DFT (r2SCAN) predicts that triclinic Ge3 H1 Na1 O9 Sr2 (P1̄, no. 2) has a ρ_calc of 4.08 g/cc, a decomposition energy ΔE_d (compound minus competing phases) of 10 meV/atom and an E_coh per atom of 4.98 eV/atom. DFT (r2SCAN) predicts that Rb2IrF6 (P-3m1) has a formation energy from the elements of -2.4 eV/atom.